Formula  Case  Theory  Remark  Reaction energy of the ligand's uptake [eV]
F-terminated m-ZrO2(-111) (18.0 F nm⁻²)  reaction Zr(CH3)2* + F* + CH4(g) → Zr(CH3)3* + HF(g) at a top Zr atom (originally bonded to 6 F; already out on the surface, 6.4 Å from its lattice site), rebuilt surface geometry, in-plane cell area 1.33 nm²  rev-vdW-DF2//r2SCAN+rVV10  not checked against measurements; includes a rearrangement of the surface; the last uptake includes an O atom's return to its site; the surface has many rebuilt forms, and lower ones may exist; the surface is metastable, as it has a lower form  2.24
ZrF4 (amorphous)  reaction Zr(CH3)3* + F* + CH4(g) → Zr(CH3)4* + HF(g) at a top Zr atom (originally bonded to 6 F), lateral cell area of 1.39 nm²  ωB97M-V//r2SCAN+rVV10  not checked against measurements; one site of one small amorphous model  3.79
GaF3(01-12) at its fivefold site  reaction Ga* + F* + NH3(g) → Ga(NH2)* + HF(g) at a top Ga atom (originally bonded to 5 F), lateral cell area of 2.01 nm²  RPBE//r2SCAN+rVV10  not checked against measurements  -0.26
α-AlF3(01-12) at its sixfold site  reaction AlCl* + F* + SiCl4(g) → AlCl2* + SiFCl3(g) at a top Al atom (originally bonded to 6 F), 1.92 nm² cell  ωB97M-V//r2SCAN+rVV10  not checked against measurements; a state may be metastable  0.33